orthorhombic Sc3Mg2Pd in Cmmm was studied in r2SCAN meta-GGA, where its shortest Sc–Pd distance equals 2.74 Å and its shortest Sc–Mg distance equals 2.95 Å. FrCuF4 in P4/mbm was studied in r2SCAN meta-GGA, where its shortest Cu–F distance equals 1.76 Å and its shortest Fr–F distance equals 3.20 Å. Within r2SCAN meta-GGA, tetragonal MnNi5Zn4 in P4/mmm is found to have a shortest Ni–Zn distance of 2.47 Å and a shortest Mn–Ni distance of 2.50 Å. Within r2SCAN+rVV10, BaGeP2 in I-42d is found to have a shortest Ge–P distance of 2.33 Å and a shortest Ba–P distance of 3.23 Å. NbCrB4 in Immm was studied in r2SCAN meta-GGA, where its NN B–B separation equals 1.75 Å, its shortest Nb–B distance equals 2.38 Å and its shortest Cr–B distance equals 2.39 Å. Within r2SCAN meta-GGA, Ba2LaPd9 in R-3m is found to have a NN Pd–Pd separation of 2.72 Å, a shortest La–Pd distance of 3.15 Å and a shortest Ba–Pd distance of 3.19 Å. tetragonal RbSrH2F in P4/mmm was studied in r2SCAN meta-GGA, where its shortest Sr–F distance equals 2.36 Å, its shortest Sr–H distance equals 2.40 Å and its shortest Rb–H distance equals 3.36 Å. La2NiIr4Ga3 in P-4m2 was studied in r2SCAN meta-GGA, where its shortest Ir–Ga distance equals 2.49 Å, its shortest Ni–Ir distance equals 2.51 Å and its shortest La–Ga distance equals 3.25 Å. Within r2SCAN meta-GGA, hexagonal YZrIr in P-62m is found to have a shortest Zr–Ir distance of 2.66 Å and a shortest Y–Ir distance of 2.94 Å. Within r2SCAN meta-GGA, Sc3Bi2Se in Fddd is found to have a shortest Sc–Se distance of 2.81 Å and a shortest Sc–Bi distance of 2.93 Å. Within r2SCAN+rVV10, triclinic C10H15LiO2S in P-1 is found to have a shortest H–C distance of 1.08 Å, a NN C–C separation of 1.37 Å, a shortest C–O distance of 1.42 Å, a shortest C–S distance of 1.72 Å and a shortest Li–O distance of 1.93 Å. Within r2SCAN meta-GGA, monoclinic Ag3RuBr2F6 in C2/m is found to have a shortest Ru–F distance of 1.88 Å, a shortest Ag–Br distance of 2.58 Å and a shortest Ag–F distance of 2.60 Å. orthorhombic SrYAuTe2Se in Cmcm was studied in r2SCAN+rVV10, where its shortest Au–Se distance equals 2.67 Å, its shortest Au–Te distance equals 2.73 Å, its shortest Y–Se distance equals 2.94 Å and its shortest Sr–Se distance equals 3.15 Å. Within r2SCAN+rVV10, C12H12N2O4 in P-1 is found to have a shortest H–O distance of 1.04 Å, a shortest H–N distance of 1.05 Å, a shortest C–H distance of 1.07 Å, a shortest C–O distance of 1.23 Å and a NN C–C separation of 1.37 Å. orthorhombic Pt2TiAl in Pmmn was studied in r2SCAN meta-GGA, where its shortest Pt–Al distance equals 2.68 Å and its shortest Pt–Ti distance equals 2.72 Å. orthorhombic Pd2PtGa in Fmmm was studied in r2SCAN meta-GGA, where its shortest Pd–Ga distance equals 2.52 Å and its shortest Pt–Ga distance equals 2.53 Å. tetragonal CaPd2SiP in I4mm was studied in r2SCAN meta-GGA, where its shortest Si–P distance equals 2.23 Å, its shortest Pd–Si distance equals 2.44 Å and its shortest Ca–P distance equals 3.10 Å. orthorhombic Cu6AlSi in Pmm2 was studied in r2SCAN meta-GGA, where its NN Cu–Cu separation equals 2.51 Å, its shortest Cu–Si distance equals 2.51 Å and its shortest Cu–Al distance equals 2.54 Å. Within r2SCAN meta-GGA, Ti3Pd2Zn in Pmmm is found to have a shortest Ti–Pd distance of 2.78 Å and a shortest Ti–Zn distance of 2.78 Å. C6H9ClN2 in P-1 was studied in r2SCAN+rVV10, where its shortest C–H distance equals 1.08 Å, its shortest C–N distance equals 1.34 Å, its NN N–N separation equals 1.35 Å and its shortest C–Cl distance equals 1.84 Å. monoclinic Mg2Ga2Al3 in C2/m was studied in r2SCAN meta-GGA, where its NN Ga–Ga separation equals 2.50 Å, its shortest Ga–Al distance equals 2.62 Å and its shortest Mg–Ga distance equals 2.72 Å. Within r2SCAN meta-GGA, cubic Sc12Ni6Pt in Im-3 is found to have a NN Ni–Ni separation of 2.35 Å, a shortest Sc–Ni distance of 2.46 Å and a shortest Sc–Pt distance of 3.08 Å. Within r2SCAN+U+rVV10, rhombohedral V3Br8 in R-3m is found to have a shortest V–Br distance of 2.55 Å. orthorhombic Ta6VFe5 in Cmmm was studied in r2SCAN meta-GGA, where its shortest Ta–Fe distance equals 2.63 Å and its shortest Ta–V distance equals 2.68 Å. tetragonal MgSn4 in I4/mmm was studied in r2SCAN meta-GGA, where its NN Sn–Sn separation equals 2.90 Å and its shortest Mg–Sn distance equals 2.96 Å. monoclinic FeCo3 in P2/m was studied in r2SCAN meta-GGA, where its NN Co–Co separation equals 2.42 Å and its shortest Fe–Co distance equals 2.42 Å. Within r2SCAN meta-GGA, hexagonal Ta3AsS3 in P6_3/m is found to have a shortest Ta–S distance of 2.47 Å and a shortest Ta–As distance of 2.63 Å. BaVO3(IO3) in P1 was studied in r2SCAN meta-GGA, where its shortest V–O distance equals 1.66 Å, its shortest I–O distance equals 1.82 Å and its shortest Ba–O distance equals 2.69 Å. tetragonal Ti4CoRh3 in P4/mmm was studied in r2SCAN meta-GGA, where its shortest Ti–Co distance equals 2.58 Å and its shortest Ti–Rh distance equals 2.66 Å. Within r2SCAN meta-GGA, tetragonal BaCoNiAs2 in I-4m2 is found to have a shortest Co–As distance of 2.35 Å, a shortest Ni–As distance of 2.35 Å and a shortest Ba–As distance of 3.40 Å. monoclinic SrGeN2 in P2_1/c was studied in r2SCAN meta-GGA, where its shortest Ge–N distance equals 1.83 Å and its shortest Sr–N distance equals 2.52 Å. Within r2SCAN meta-GGA, rhombohedral SrLa2Co in R-3m is found to have a shortest La–Co distance of 2.78 Å and a NN Sr–Sr separation of 4.11 Å.